According to r2SCAN shifted to the HSE06 gap, Ba4O3F2 (C2/m) has a n∞ of 1.73, an electronic contribution to the dielectric constant of 3.00, a refractive index at 589 nm of 1.76, a long-wavelength birefringence of 0.016, a birefringence (λ = 589 nm) of 0.014 and a V-number of 33.